When SiMeCl3 adsorbed on bare NiAl(110) (molecular adsorption, coverage 1.08 nm⁻²) is calculated with r²SCAN+rVV10 in VASP (remark: this method missed its lab check; at best metastable, as a reacted form is lower in r2SCAN+rVV10), the energy of adsorption, negative when adsorption is favorable is -0.41 eV. When the post-reactive complex in the gas-phase abstraction reaction of TiF4 with SiH3 to give TiF3 and SiH3F (doublet state) is calculated with ωB97M-V//ωB97X-D3(BJ) (remark: not checked against measurements), the relative enthalpy at 298 K (vs. separated reactants) is -137.6 kJ mol⁻¹. When the reaction Si-H* + Si2Cl6 → Si-Si(SiCl3)Cl2* + HCl (ligand exchange on a hydrogen-ended surface; SiCl3 = trichlorosilyl) on 4H-SiC(0001), with one H on each top Si atom (0.98 nm² supercell) is calculated with transition-state theory on r²SCAN+rVV10 (remark: not checked against measurements; on the hexagonally stacked one of this polytype's two terraces), the decadic logarithm of the unimolecular rate constant (s⁻¹) for reaction of the adsorbed complex at 300 °C is -17.4 and the decadic logarithm of the unimolecular rate constant (s⁻¹) for reaction of the adsorbed complex at 400 °C is -12.9. We ran hybrid DFT (HSE06) on a titanium interstitial defect (Ti_i) in monoclinic hafnia (overall spin moment 1 μB when the defect charge is -1, 0 μB when it is -2) (remark: the host also self-traps holes; such values missed their lab check) and found that its spectral width of the emission at T = 0 K (h⁺ capture, initial q = -2) is 0.41 eV.